Formula	Space group	Method	v$_{t}$ (polycrystal) [km/s]	θ$_{D}$^el [K]
Cd3Zn2Te4Se	Cm	DFT (r2SCAN)	1.774	188.3
Ag$_{3}$AlGa$_{2}$S$_{6}$	P31m	PET-OMAD-S (machine-learned potential)	2.257	287.3